Compound & Symmetry & Case & Method & Remark & Result \\
\hline
carbon & Fd-3m & Hf_C defect, lowest-energy configuration for each charge state & r2SCAN & - & (+/0) defect level above the top of the valence band 0.12 eV; dε(+1/0)/dP, referenced to the VBM 1 meV/GPa; pressure derivative of the (+1/0) level depth below the conduction-band minimum 5 meV/GPa \\
alpha-aluminum oxide & R-3c & (Y_Al + La_Al) complex, lowest-energy configuration for each charge state & HSE06 & not checked against measurements & (+/0) defect level above the top of the valence band 0.97 eV; dε(+1/0)/dP, referenced to the VBM 3 meV/GPa; pressure derivative of the (+1/0) level depth below the conduction-band minimum 48 meV/GPa \\
aluminum arsenide & - & (V_Al + Te_As) complex, lowest-energy configuration for each charge state & HSE06 & not checked against measurements & (-/2-) defect level above the top of the valence band 1.07 eV; dε(-1/-2)/dP, referenced to the VBM -10 meV/GPa; pressure derivative of the (-1/-2) level depth below the conduction-band minimum -11 meV/GPa \\
Fe_Hf defect in a free-standing 1T-HfSe₂ monolayer & - & - & HSE06 & a shallow level, mostly set by the cell's size; depends on the cell's size; such values missed their lab check & (0/-) defect level above the top of the valence band 0.22 eV; (0/-) defect level below the bottom of the conduction band 1.14 eV; vacuum-aligned ε(0/-1) -5.91 eV \\
cuprite copper(I) oxide & - & (V_O + Cl_O) complex, lowest-energy configuration for each charge state & DD-r²SCAN & not checked against measurements & (+/0) defect level above the top of the valence band 1.01 eV; dε(+1/0)/dP, referenced to the VBM -71 meV/GPa; pressure derivative of the (+1/0) level depth below the conduction-band minimum 92 meV/GPa \\
silicon carbodiimide nitride & Aea2 & Be_Si defect & r²SCAN with HSE06 band edges + a polaron self-interaction correction & the host's gap may be too narrow & (-/2-) defect level above the top of the valence band 2.54 eV; (-/2-) defect level below the bottom of the conduction band 3.23 eV \\
silicon & - & (Cᵢ + Pt_Si) complex, μ_tot(q = 0) = 0 μB, μ_tot(q = -1) = 1 μB, q = -1 in a metastable atomic configuration & DD-r²SCAN & the same atoms are lower as another defect; the spin is unsure & (0/-) defect level above the top of the valence band 0.70 eV; (0/-) defect level below the bottom of the conduction band 0.45 eV \\
Zn₄SeS₃ & P-43m & Zr_Zn defect, ordered phase of the alloy & r²SCAN with HSE06 band edges & less sure for a partly filled d or f shell; the host's gap may be too narrow & (2+/+) defect level above the top of the valence band 1.63 eV; (2+/+) defect level below the bottom of the conduction band 1.40 eV; (+/0) defect level above the top of the valence band 2.52 eV; (+/0) defect level below the bottom of the conduction band 0.52 eV \\
Al8SbAs7 & F-43m & Br on As's site, an ordered alloy, on the 24g site with 4 Al neighbours at a mean 2.47 Å & HSE06 & - & (2+/0) defect level above the top of the valence band 1.13 eV; (2+/0) defect level below the bottom of the conduction band 0.53 eV \\
ceria (CeO2) & Fm-3m & Rh on Ce's site & HSE06 & less sure for a partly filled d or f shell; r2SCAN misplaces the host's 4f levels; an unsure finite-size correction; the host's gap may be too narrow & (7+/6+) defect level above the top of the valence band 0.51 eV; (7+/6+) defect level below the bottom of the conduction band 3.12 eV \\
wurtzite ZnO & P63mc & Ru on Zn's site, net spin 1 μB at charge +3 and 0 μB at charge +2 & HSE06 & - & (3+/2+) defect level above the top of the valence band 0.22 eV; (3+/2+) defect level below the bottom of the conduction band 2.32 eV \\
InAlP₂ (indium aluminum phosphide) & P-4m2 & As_In defect & r²SCAN with HSE06 band edges & - & (2+/+) defect level above the top of the valence band 0.63 eV; (2+/+) defect level below the bottom of the conduction band 1.64 eV; (+/0) defect level above the top of the valence band 1.06 eV; (+/0) defect level below the bottom of the conduction band 1.21 eV \\